First-principles data

Q: What does HSE06 give for rhombohedral Sc3Se6Y [R3]?
A: The calculated least direct gap is 2.33 eV and the calculated band gap with spin-orbit coupling is 2.08 eV.

Q: What does HSE06 give for rhombohedral NbO12P3Ti [R3c]?
A: The calculated least direct gap is 4.67 eV, the calculated band gap with spin-orbit coupling is 4.62 eV, the density is 3.00 g/cm³ and the energy above competing phases is -14 meV/atom.

Task: estimate the r2SCANh result for cubic Ba4S7W3 [Fm-3m].
Answer: calculated least direct gap 1.60 eV, calculated band gap with spin-orbit coupling 1.57 eV, density 5.98 g/cm³ and energy above competing phases 176 meV/atom

Task: estimate the HSE06 result for tetragonal KNaPtSiTe4 [I4/mcm].
Answer: calculated least direct gap 2.05 eV and calculated band gap with spin-orbit coupling 1.62 eV